Computed values

CH3CH2C(O)CHCCCH adsorbed on Ir(100) / optB88-vdW//rev-vdW-DF2 (remark: the same calculation in rev-vdW-DF2 missed its lab check) / E_f [CH4(g)/H2O(g)/H2(g) reference]: 6.10 eV
CHOH on Mo(321) at an initial Cp coverage of 2.4 nm⁻², 1.67 nm² cell / RPBE//rev-vdW-DF2 (remark: the same calculation in rev-vdW-DF2 missed its lab check on clean surfaces; the layer has a lower arrangement that the search missed) / E_f [CH4(g)/H2O(g)/H2(g) reference]: 1.84 eV
Al(hfac)(CH3) adsorbed on Rh(100), hfac: hexafluoroacetylacetonate / rev-vdW-DF2 (remark: this method missed its lab check) / formation energy relative to Al(s), CH4(g), H2O(g), HF(g) and H2(g): 5.50 eV
SiHCl2* on Si-terminated IrSi(011) (b < a < c) at a preadsorbed Cl coverage of 8.9 nm⁻², 1.57 nm² cell / rev-vdW-DF2 (remark: this method missed its lab check on clean surfaces; the layer rearranges into a higher form than its reference, and a lower one may exist; an adsorbed state may be short-lived) / E_f [HCl(g)/SiH4(g)/H2(g) reference]: -2.04 eV / E_ads − E_ads(clean surface), positive if weaker: 1.26 eV
SiH3SiH2SiH2* on Ni/Si-terminated NiSi(111) precovered with 6.9 Cl*/nm², 1.16 nm² cell / optB88-vdW//rev-vdW-DF2 (remark: the same calculation in rev-vdW-DF2 missed its lab check on clean surfaces) / formation energy referenced to gas-phase SiH4 and H2: -0.54 eV / E_ads − E_ads(clean surface), positive if weaker: 0.46 eV
atomic P adsorbed on Al/Cu-terminated η2-CuAl(001) (axes b < c < a) / RPBE//rev-vdW-DF2 (remark: the same calculation in rev-vdW-DF2 missed its lab check) / formation energy referenced to gas-phase PH3 and H2: -1.05 eV
SiH3SiHSiH3 adsorbed on Si-terminated PtSi(011) (axes b < a < c) precovered with 6.3 Cl per nm², 1.58 nm² cell / rev-vdW-DF2 (remark: this method missed its lab check on clean surfaces) / formation energy referenced to gas-phase SiH4 and H2: -0.01 eV / E_ads − E_ads(clean surface), positive if weaker: 1.15 eV
NH2NH adsorbate on Ru(10-15) predosed with 2.2 tmm per square nanometre, 1.35 nm² cell, tmm: trimethylenemethane / rev-vdW-DF2 (remark: this method missed its lab check on clean surfaces; the layer rearranges into a lower form than its reference; the search may have missed a lower arrangement of the layer) / formation energy referenced to gas-phase NH3 and H2: 0.23 eV / E_ads − E_ads(clean surface), positive if weaker: 0.29 eV
C interstitial near the polar-face interfaces of SiO2 on 4H-SiC, model 3, 3.6 Å into the 4H-SiC from interface 2, the C face, (000-1), of 4H-SiC against SiO2, bonded to 1 C + 3 Si at charge +2, bonded to 1 C + 3 Si at charge -2, Fermi level at the VBM of 4H-SiC, against graphite / HISS (remark: one site in one model; includes a wider rearrangement of the stack; not converged with the cell's size; its depth differs with its charge; not checked against measurements) / defect formation energy in charge state -2: 10.98 eV
SiH3SiHSiH3 adsorbed on Si-terminated C54-TiSi2(111) precovered with 4.4 CH3CH(CH3)O per nm², 1.36 nm² cell / r²SCAN+rVV10//rev-vdW-DF2 (remark: the same calculation in rev-vdW-DF2 missed its lab check on clean surfaces; the surface itself rearranges; an adsorbed state may be short-lived; the layer has a lower arrangement that the search missed; the search may have missed a lower arrangement of the layer) / formation energy referenced to gas-phase SiH4 and H2: 1.15 eV / E_ads − E_ads(clean surface), positive if weaker: 1.82 eV
AlH(EtCp) adsorbed on Al-terminated NiAl(100) / r²SCAN+rVV10//rev-vdW-DF2 (remark: the same calculation in rev-vdW-DF2 missed its lab check; an adsorbate's ring lies on the surface, and has nearly left its metal; some starts fell apart, so it may be short-lived) / formation energy E_f with respect to solid aluminum and gaseous CH4 and H2: 5.52 eV
RuCl2 adsorbed on Ru/Si-terminated CsCl-type RuSi(110) precovered with 14.4 Si per nm², 0.97 nm² cell / RPBE//rev-vdW-DF2 (remark: the same calculation in rev-vdW-DF2 missed its lab check on clean surfaces; the surface itself rearranges; an adsorbed state may be short-lived) / formation energy E_f with respect to solid ruthenium and gaseous HCl and H2: -1.57 eV / E_ads − E_ads(clean surface), positive if weaker: -1.24 eV
adsorbed CH2 on the silicon-terminated (111) surface of CoSi2 already bearing 5.4 CH3 per square nanometer, 1.12 nm² cell / rev-vdW-DF2 (remark: this method missed its lab check on clean surfaces; the surface itself rearranges) / formation energy referenced to gas-phase CH4 and H2: 0.82 eV / E_ads − E_ads(clean surface), positive if weaker: 0.03 eV
O vacancy near the interface of SiO2 on Si0.75Ge0.25(110) strained to Si, 0.3 Å into the amorphous SiO2 from interface 1, at a site bonded to 2 Si, Fermi level at the VBM of Si0.75Ge0.25, against O2 molecules / HSE06 (remark: one site in one model; includes a wider rearrangement of the stack; not checked against measurements) / defect formation energy in charge state -1: 7.04 eV / defect formation energy in charge state -2: 8.01 eV
O_i in a-In-Ga-Zn-O (In:Ga:Zn = 2:3:1), at a site where it rests at charge 0 as a peroxide ion, with O bonded to Ga at 1.90 Å, In at 2.16 Å, and O bonded to Ga at 1.94 Å, Zn at 2.18 Å, Fermi level at the conduction band minimum, against ½O2 / DD-PBE0 (remark: a learned potential made the glass; not checked against measurements, and a related check on crystals missed; one site in one model) / formation energy in charge state 0: 0.95 eV
AlCl3F adsorbed on Al-terminated Al3Ta(110) precovered with 8.6 F per nm², 1.4 nm² cell / rev-vdW-DF2 (remark: this method missed its lab check on clean surfaces; the surface itself rearranges; an adsorbed state may be short-lived) / formation energy relative to Al(s), HCl(g), HF(g) and H2(g): -6.56 eV
H interstitial near the a-Al2O3/β-Ga2O3(-201) interface, 4.7 Å into the amorphous Al2O3 from interface 1, bonded to 1 O at charge +1, bonded to 2 Al at charge -1, Fermi level at the VBM of β-Ga2O3, against H2 molecules / r2SCAN (remark: one site in one model; not checked against measurements) / defect formation energy in charge state 0: 2.68 eV / defect formation energy in charge state -1: 5.34 eV
H interstitial (H_i) near the interface, o-Hf0.5Zr0.5O2(100) on a-Al2O3, 1.4 Å into the orthorhombic Hf0.5Zr0.5O2 from interface 1, bonded to 1 O + 1 Zr at charge +1, bonded to 2 Hf + 1 Zr at charge -2, Fermi level at the VBM of orthorhombic Hf0.5Zr0.5O2, against H2 molecules / HISS (remark: one site in one model; the H stays a proton, with its electrons on the stack's own atoms; not checked against measurements) / defect formation energy in charge state 0: 2.55 eV
adsorbed H atom on the Si-terminated (112) surface of tetragonal WSi2 carrying 4.8 preadsorbed CH per nm², 1.24 nm² cell / rev-vdW-DF2 (remark: this method missed its lab check on clean surfaces; the surface itself rearranges) / ΔE_f (vs. H2(g)): -0.71 eV / E_ads − E_ads(clean surface), positive if weaker: -0.14 eV
V_O filled by one H in amorphous In-Sn-O, In:Sn = 1:1, mean over sites, Fermi level at the conduction band minimum, against ½O2 and ½H2 / HSE06 (remark: a learned potential made the glass; not checked against measurements; some of its traps are shallow in r2SCAN, and may ionise in a larger cell; at some sites another trap is over 1 eV lower) / formation energy in charge state -1: 4.53 eV
interstitial H near the interface of orthorhombic HfO2(100) on amorphous SiO2, 4.0 Å into the orthorhombic HfO2 from interface 2, bonded to 1 O at charge +1, bonded to 3 Hf at charge -1, Fermi level at the VBM of orthorhombic HfO2, against H2 molecules / HISS (remark: one site in one model; not checked against measurements) / defect formation energy in charge state +1: -3.35 eV / defect formation energy in charge state -1: 5.95 eV
CH2CCHCO on Al/Ru-terminated RuAl(110) / optB88-vdW//rev-vdW-DF2 (remark: the same calculation in rev-vdW-DF2 missed its lab check) / E_f [CH4(g)/H2O(g)/H2(g) reference]: 4.31 eV
O-vacancy defect near the interface of an amorphous Al2O3 film on amorphous SiO2, 3.2 Å into the amorphous Al2O3 from interface 2, at a site bonded to 3 Al, Fermi level at the VBM of amorphous Al2O3, against O2 molecules / HISS (remark: one site in one model; not checked against measurements) / defect formation energy in charge state 0: 6.66 eV / defect formation energy in charge state -1: 13.23 eV
an O vacancy in amorphous Ga-Zn oxide (Ga:Zn = 1:2), mean over 8 sites with 1 Ga + 2 Zn around the O site, Fermi level at the conduction band minimum, against ½O2 / HSE06 (remark: a learned potential made the glass; not checked against measurements) / formation energy in charge state +2: 4.16 eV
MoO(OH)Br2 adsorbed on Si-terminated Mo5Si3(110) / rev-vdW-DF2 (remark: this method missed its lab check; some starts fell apart, so it may be short-lived) / formation energy relative to Mo(s), HBr(g), H2O(g) and H2(g): -4.21 eV
a-In-Sc-O (In:Sc = 5:1) containing an H_i defect, mean over sites, Fermi level at the conduction band minimum, against ½H2 / HSE06 (remark: a learned potential made the glass; not checked against measurements) / formation energy in charge state +1: -0.85 eV / defect formation energy for q = -1, with only the hydride counted at q = -1: 1.17 eV
interstitial hydrogen near the interface between Si3N4 and Si(111), 0.3 Å into the Si from interface 1, bonded to 1 N at charge +1, bonded to 1 Si at charge -1, Fermi level at the VBM of Si, against H2 molecules / HISS (remark: one site in one model; its depth differs with its charge; not checked against measurements) / defect formation energy in charge state +1: -0.85 eV
interstitial O near the a-SiO2/a-InGaZnO4 interface in structure model 2, 1.1 Å into the amorphous SiO2 from interface 2, bonded to 1 In + 1 O at charge +1, bonded to 3 In at charge -2, Fermi level at the VBM of amorphous InGaZnO4, against O2 molecules / HSE06 (remark: one site in one model; includes a wider rearrangement of the stack; the defect moves or rebonds away from this site; not checked against measurements) / defect formation energy in charge state -2: 4.74 eV
Hf(NH2)CpCl3 adsorbed on Hf/N-terminated HfN(100) / RPBE//rev-vdW-DF2 (remark: the same calculation in rev-vdW-DF2 missed its lab check) / formation energy relative to Hf(s), CH4(g), HCl(g), NH3(g) and H2(g): -1.34 eV
interstitial hydrogen near the interface between SiO2 and Ge(001), 0.4 Å into the amorphous SiO2 from interface 2, bonded to 1 O at charge +1, bonded to 1 O at charge -1, Fermi level at the VBM of Ge, against H2 molecules / HSE06 (remark: one site in one model; not checked against measurements) / defect formation energy in charge state +1: -0.05 eV
an O vacancy near the interface of HfO2/SiO2 on Si(110), 1.2 Å into the amorphous SiO2 from interface 1, the upper (110) face of Si against SiO2, at a site bonded to 2 Si, Fermi level at the VBM of Si, against O2 molecules / HSE06 (remark: one site in one model; not checked against measurements) / defect formation energy in charge state +2: 5.91 eV / defect formation energy in charge state -1: 6.66 eV
O-vacancy defect near the interface of an amorphous La2O3 film on amorphous SiO2, 0.1 Å into the amorphous SiO2 from interface 2, at a site bonded to 2 La + 1 Si, Fermi level at the VBM of amorphous La2O3, against O2 molecules / r2SCAN (remark: one site in one model; a nearby site is lower; a lower state of another sort isn't counted; includes a wider rearrangement of the stack; not converged with the cell's size; not checked against measurements) / defect formation energy in charge state +2: 0.59 eV